Q: What does r²SCAN ΔSCF give for a hafnium dopant on a silicon site paired with a native oxygen interstitial in low quartz (SiO2) (charge 0, atom: O with 1 O at 1.54 Å, 1 Hf at 2.05 Å and 1 Si at 2.08 Å, part of the defect) (remark: such values missed their lab check)?
A: The O 1s BE shift due to initial-state effects, relative to the perfect lattice is 1.61 eV.

Q: What does r²SCAN ΔSCF on r²SCAN+rVV10 geometries give for a surface O atom (bonded to La, and to Mo of the adsorbate; 1.8 Å above the adsorbate-free surface's top heavy atom) beside the adsorbed product of the step MoO2Cl2 → MoO2Cl* + Cl* on unfunctionalized (0001) face of hexagonal La2O3 (coverage 0.83 per nm²) (remark: its lab check passed, but had no case like this; the substrate's O line converged slowly; the product may have lower forms)?
A: The O 1s core-level shift excluding final-state screening, relative to the same line of the substrate is 1.06 eV.